With harmonic transition-state theory on RPBE//rev-vdW-DF2, we obtain for Si2H6* → SiH3SiH2* + H* on Rh(111) with 2.5 Me-amd per nm² (1.57 nm² cell, Me-amd: N,N'-dimethylacetamidinate) (remark: the saddle has no imaginary mode on a rigid slab; the saddle is mainly another motion than the bond's breaking; further bonds break past the saddle) a log10(sr) at 300 °C, with sr the reactive sticking coefficient without blocking by the layer of -12.0. Calculations on the reaction Ru(tmm)(CO)3* → Ru(CH2C(CH)CH2)(CO)3* + H* on Al/Ru-terminated RuAl(110) (tmm: trimethylenemethane) with harmonic transition-state theory on r2SCAN+rVV10//rev-vdW-DF2 (remark: the same calculation in rev-vdW-DF2 missed its lab check on barriers; the slab's lower magnetic state isn't used) yield a log10 of the reactive sticking coefficient at 300 °C of 0.0. Calculations on *IrF6 → *IrF5 + *F on CO*-precovered Ir(211), 7.3 CO* nm⁻² (cell cross-section 1.09 nm^2) with harmonic transition-state theory on r2SCAN+rVV10//rev-vdW-DF2 (remark: the same calculation in rev-vdW-DF2 missed its lab check on clean surfaces' barriers; the layer has a lower arrangement that the search missed; the barrier may be too high, as the path starts above the reactants' lowest state; the layer rearranges into a higher form than its reference, and a lower one may exist; any barrier to entering the layer is left out; may be too fast, as any rise to the separated fragments isn't counted) yield a log10(sr) at 300 °C, with sr the reactive sticking coefficient without blocking by the layer of 0.0. Calculations on the reaction Al(CH3CH(CH2)CH3)3* → Al(CH3CH(CH2)CH3)2* + CH3CH(CH2)CH3* on Al-terminated θ-CuAl2(001) precovered with 5.5 I per nm² (cell cross-section 1.83 nm^2) with harmonic transition-state theory on RPBE//rev-vdW-DF2 (remark: the surface itself rearranges; the layer rearranges into a higher form than its reference, and a lower one may exist; the search may have missed a lower arrangement of the layer; only an estimate, as no saddle converged; may be too fast, as any rise to the separated fragments isn't counted) yield a log10(sr) at 300 °C, with sr the reactive sticking coefficient without blocking by the layer of -26.7.